First-principles data

We ran HSE06@PBE on hexagonal gallium(III) nitride [No. 194] and found that its computed band gap is 2.4 eV. Measurements on GaN (hexagonal) find a band gap of 3.4 eV (298 K, direct, approximate).
When 14H-carborundum ((10-10) biaxial strain, ε = -1.5%) is calculated with GFN1-xTB (tight binding), the ΔE vs. the undeformed cell is 7.368 meV atom⁻¹ and the average of the two in-plane principal stresses (tension taken as positive) is -7.077 GPa.
When Ti2NbNiSi8 [Pmm2] is calculated with DFT-PBE, the computed band gap is 0.0 eV.
We ran DFT-PBEsol on KLaZr2Se6 [P4/mmm] (at 1.5 GPa) and found that its unit cell dimension a is 5.126 Å, its cell length c is 10.25 Å, its mass per unit volume is 5.143 g/cm³, its mean NN distance is 2.760 Å, its shortest K–neighbor distance in the first coordination shell is 3.624 Å and its longest K–X distance (X = first-shell neighbor) is 3.906 Å.
When orthorhombic ordered TaW1.5Mo0.5 [No. 35] is calculated with DFT-PBEsol, the volume per atom is 16 A^3/atom.
We ran PET-MAD-S 1.6 (machine-learned potential) on Ni3Te2 [P21/m] (+1% biaxial strain in the (001) plane) and found that its ΔE vs. the undeformed cell is 1.458 meV atom⁻¹ and its average of the two in-plane principal stresses (tension taken as positive) is 1.311 GPa.
We ran DFT (r2SCAN) on tetragonal VHfCa2O6 [No. 123] and found that its DOS at the Fermi level is 0.189 states/eV per atom and its spin polarisation in the vicinity of the Fermi level is 100 %.
We ran DFT-PBEsol on tetragonal NbLi4O4 [No. 87] and found that its ΔEf is -2.2 eV per atom.